Simulation summary

| compound | system | theory | remark | result |
|---|---|---|---|---|
| a-SiC:H with 42 at.% H (modeled as Si40C44H60) | reaction Si-H + HBr → Si-Br + H2 of one molecule with one Si-H bond, at one 1.49 Å bond picked as typical, with the attacked Si bonded to 2 H and 2 C, and the leaving H to 1 Si | transition-state theory on r2SCAN+rVV10 | not checked against measurements; the glass is a bond-switching model; no tunnelling or back reaction | log₁₀(k_0/s⁻¹) at 25 °C, with the zero-point term absorbed into the prefactor k_0 13.0; common logarithm of the rate constant in s⁻¹ at T = 400 °C, given a molecule neighboring the bond 4.5; base-10 logarithm of the per-bond reaction rate in s⁻¹ under equilibrium with the gas phase (p = 1 bar, T = 400 °C) -6.1; log₁₀(k_0/s⁻¹) at 400 °C, with the zero-point term absorbed into the prefactor k_0 12.9; common logarithm of the rate constant in s⁻¹ at T = 900 °C, given a molecule neighboring the bond 8.1; base-10 logarithm of the per-bond reaction rate in s⁻¹ under equilibrium with the gas phase (p = 1 bar, T = 900 °C) -0.9 |
| diamond (111) (H-terminated apart from the reacting site) | reaction H(g) + CH3* → CH4(g) (abstraction by a radical) at a surface C atom, a neighbouring C bears H, 0.88 nm² cell | HSE06-D3(BJ)//r2SCAN+rVV10 | not checked against measurements | pre-reaction adsorption energy, negative when bound -0.01 eV; ΔE_rxn from the separated reactants to the separated products -1.07 eV; pre-desorption reaction energy, from separated reactants to adsorbed products -1.22 eV; desorption energy of the gaseous product 0.14 eV |
| porous methylated silica glass (SiCOH) containing two CH3 groups per three Si (modeled by Si27C18O45H54) | reaction Si-O + CH3OH → Si-OCH3 + H-O of one molecule with one Si-O bond, at one 1.62 Å bond picked as typical, with the attacked Si bonded to 3 O and 1 C, and the leaving O to 2 Si at an angle of 139° to the bond | r2SCAN+rVV10 | this method missed its lab check on reaction energies; the glass is a bond-switching model | reaction free energy ΔG (T = 25 °C, p = 1 bar for each gas) 0.60 eV; reaction free energy ΔG (T = 400 °C, p = 1 bar for each gas) 1.19 eV; reaction free energy ΔG (T = 900 °C, p = 1 bar for each gas) 1.91 eV |
| first transition state in the aqueous cleavage of the Ge-Ge bond of Ge(GeH3)(OH)2-GeH3 (a cluster model of germanium) by OH⁻ | no further explicit waters, etchant at 1 mol/L, associative path; at this point: Ge-O forms and H transfer | ωB97M-V/SMD//B3LYP-D4 | - | Wiberg index of the scissile Ge–Ge bond to the leaving group 0.93; intrinsic atomic orbital (IAO) charge on the Ge center 0.94 e; net atomic charge of the leaving Ge from IAO population analysis 0.24 e; bond order (Wiberg) of the nascent Ge–O bond 0.14 |
| reaction Ru(tmm)(CO)3(g) + Al(CH3)3(g) → RuAl(s) + 2 CH3CCH(g) + 3 CO(g) + 3/2 H2(g) + CH4(g) | tmm: trimethylenemethane | rev-vdW-DF2 | this method missed its lab check, putting depositions too far uphill | electronic energy change of the reaction, ΔE 4.38 eV; reaction free energy at 200 °C with each gas at 1 bar 0.36 eV; reaction free energy at 300 °C with each gas at 1 bar -0.37 eV; reaction free energy at 400 °C with each gas at 1 bar -1.09 eV |
| polar orthorhombic (Pca21) HfO2 with Nd on 6.25% of the cation sites and compensating vacancies on 1.56% of the O sites | (001) film at -2% biaxial strain, one quasi-random Hf30Nd2O63 cell, uniform polarization reversal with the polar and spacer layers swapping roles | r2SCAN | not checked against measurements | energy barrier for polarization reversal 75.6 meV per formula unit; relative energy of the reversed state (initial state = 0, dopants not redistributed) 32.1 meV per formula unit; c-axis spontaneous polarization, half the polarization change on switching 53.5 μC/cm² |
| Ta3N5 (amorphous) | reaction Ta-N + H2 → Ta-H + H-N of one molecule with one Ta-N bond, at one 2.2 Å bond picked for a low transition state and for a low product, with the attacked Ta bonded to 6 N, and the leaving N to 3 Ta at angles of 94° and 172° to the bond | PBE0-D3(BJ) on r2SCAN+rVV10 geometries | not checked against measurements; a learned potential made the glass; the search is unsure in glasses with a metal | initial-state energy (molecule next to the bond) referenced to the free gas and the bare glass 0.26 eV |
| bare (100) surface of TiN | ordered monolayer of the carboxylic acid C12H24O3 (R-COOH → RCOO* + ½ H2, R = 11-hydroxyundecyl), 3.74 molecules per nm², 1 per cell | rev-vdW-DF2 | not checked against measurements | SAM formation energy per molecule vs the unfunctionalized surface and gas-phase precursor (negative if exothermic) -3.22 eV; reaction energy per unit area relative to the uncoated surface and gas-phase molecules (negative = favorable) -12.0 eV/nm²; surface work function prior to functionalisation 3.20 eV |